Computed values

TlBGaAl2As5 (space group R3m) | PET-OMat-S (machine-learned potential) | lowest zone-center optical phonon frequency (negative if imaginary): 26.29 cm-1
AlN<sub>3</sub>Ti<sub>4</sub> MAX phase, +2% (0001) biaxial strain | PET-MAD-S 1.6 (machine-learned potential) | lowest zone-center optical phonon frequency (negative if imaginary): 71.22 cm-1
BaAl2HfO6 (space group R32) | DFT-PBE | lowest zone-center optical phonon frequency (negative if imaginary): -233.8 cm-1 | relative permittivity ε<sub>r</sub> (electronic contribution, averaged over directions): 4.650 | long-wavelength index of refraction (isotropic average): 2.156 | linear birefringence (e-ray index minus o-ray index): 0.018
Sn3S2Se (space group Immm) | PET-OMat-S (machine-learned potential) | lowest zone-center optical phonon frequency (negative if imaginary): -64.78 cm-1